First-principles data

tetragonal sodium hydride (space group I4/mmm), neutral H self-interstitial (H_i), +1% biaxial (001) strain, 32-atom supercell, H-rich conditions by LDA (remark: doubtful: it includes the strain energy of another functional's geometry) -> defect formation energy 1.43 eV
monoclinic GaB4P5 (space group Cm), neutral vacant P site (VP) (site 1 of 5), 30 atoms per supercell, pure elements as reference by PBEsol -> defect formation energy 5.21 eV
trigonal BiSbSe2 (space group P3m1), neutral Se on the Bi site (SeBi) (site 2 of 3), 36 atoms per supercell, pure elements as reference by MACE-MPA-0 (machine-learned potential) (remark: doubtful: it includes the strain energy of another functional's geometry) -> defect formation energy 1.47 eV
HfGe2 (space group Cmcm), neutral Ge vacancy (8-fold site), 30-atom cell, Hf-rich by PET-OMat-S (machine-learned potential) -> defect formation energy 0.26 eV
B2 MgSc (space group Pm-3m), neutral Mg on the Sc site (MgSc), 32-atom cell, Mg-rich growth conditions by PET-MAD-S 1.6 (machine-learned potential) -> defect formation energy 0.06 eV
rhombohedral Pb3CdSSe3 (space group R3m), neutral Pb on the S site (PbS), 32 atoms per supercell, pure elements as reference by r2SCAN -> defect formation energy 3.32 eV
trigonal MgCdZn2S4 (space group P3m1), neutral vacant S site (VS) (next to 1 Cd and 3 Zn), 32 atoms per supercell, pure elements as reference by PBE -> defect formation energy 3.11 eV
orthorhombic InAl2P3 (space group Pmm2), neutral vacant P site (VP) (site 3 of 4), 24 atoms per supercell, pure elements as reference by LAK (remark: doubtful: it includes the strain energy of another functional's geometry) -> defect formation energy 4.12 eV
orthorhombic TaW2MoSe8 (space group Pmm2), neutral vacant Se site (VSe) (site 3 of 4), 24 atoms per supercell, pure elements as reference by PET-OMat-S (machine-learned potential) (remark: doubtful: it includes the strain energy of another functional's geometry) -> defect formation energy 2.60 eV
monoclinic Mg2MnB6 (space group C2/m), neutral vacant Mg site (VMg), 27 atoms per supercell, pure elements as reference by PBEsol -> defect formation energy 2.25 eV
4H-silicon carbide, neutral C on the Si site (CSi) (site 1 of 2), 32-atom cell, C-rich growth conditions by PET-OMat-S (machine-learned potential) -> defect formation energy 3.23 eV
trigonal W2S3Se (space group P3m1), neutral vacant S site (VS) (site 1 of 3), 24 atoms per supercell, pure elements as reference by PET-MAD-S 1.6+D3(BJ) (machine-learned potential) -> defect formation energy 3.96 eV
trigonal InGaAlN3 (space group P3m1), neutral interstitial H (H_i), 24 atoms per supercell, pure elements as reference by LDA (remark: doubtful: it includes the strain energy of another functional's geometry) -> defect formation energy 1.62 eV
tetragonal ditungsten boride (space group I4/mcm), neutral interstitial H (H_i), -2% biaxial (001) strain, 24-atom supercell, B-rich conditions by r2SCAN -> defect formation energy 0.91 eV
orthorhombic tantalum pentoxide (space group Cmmm), neutral vacant O site (VO) (site 1 of 3), 28-atom cell, Ta-rich growth conditions by LDA (remark: doubtful: it includes the strain energy of another functional's geometry) -> defect formation energy 2.00 eV
rhombohedral Na2Li2TeSe (space group R3m), neutral vacant Na site (VNa) (next to 6 Li, 3 Se and 1 Te), 24 atoms per supercell, pure elements as reference by PBEsol -> defect formation energy 2.47 eV
monoclinic Sn2GeSe6 (space group C2/m), neutral interstitial F (F_i), 27 atoms per supercell, pure elements as reference by revPBE+D3(BJ) (remark: doubtful: it includes the strain energy of another functional's geometry) -> defect formation energy -1.65 eV
orthorhombic Sn3GeO8 (space group Immm), neutral vacant O site (VO) (site 2 of 3), 24 atoms per supercell, pure elements as reference by LDA (remark: doubtful) -> defect formation energy 4.40 eV
rhombohedral ScAlN2 (space group R-3m), neutral Al on the Sc site (AlSc), biaxial ε∥ = +2% in (0001) ({111} in cubic indices), 32 atoms/cell, μi from the pure elements by LDA -> defect formation energy 1.91 eV
tetragonal KCu4S3 (space group P4/mmm), neutral interstitial H (H_i), 32 atoms per supercell, pure elements as reference by PBEsol -> defect formation energy 0.49 eV
monoclinic Ta2W3Ge5Si5 (space group Cm), neutral vacant Si site (VSi) (next to 1 Ge, 4 Si, 4 Ta and 1 W), 45 atoms per supercell, pure elements as reference by PBEsol -> defect formation energy 3.19 eV
orthorhombic NbMoS4 (space group Pmma), neutral vacant Nb site (VNb), 24 atoms per supercell, pure elements as reference by optB88-vdW (remark: doubtful: it includes the strain energy of another functional's geometry) -> defect formation energy 6.19 eV
rhombohedral SrZrAs2 (space group R-3m), neutral Zr on the Sr site (ZrSr), 28 atoms per supercell, pure elements as reference by LDA (remark: doubtful: it includes the strain energy of another functional's geometry) -> defect formation energy 1.23 eV
cubic Hf4Co7Ge6 (space group Im-3m), neutral vacant Co site (VCo) (4-fold site), 34 atoms per supercell, pure elements as reference by PBE (remark: doubtful: it includes the strain energy of another functional's geometry) -> defect formation energy 1.40 eV